Within TASK, Ga4N3P in Cm, monoclinic is found to have a median ħω of optical transitions of 7.238 eV. PtTiO4 in P2/m, monoclinic was studied in r2SCAN+D3(BJ), where its median ħω of optical transitions equals 4.786 eV and its ΔE (vs. Imm2 phase) equals -7.84 meV/atom.